ZnSbP (P3m1) / TM / density of states within about 0.2 eV of the Fermi level 0.347 states/eV per atom / mean Fermi velocity 9.245 10⁵ m/s
monoclinic Au2InLaZn2 (C2/m) / LDA / density of states within about 0.2 eV of the Fermi level 0.508 states/eV per atom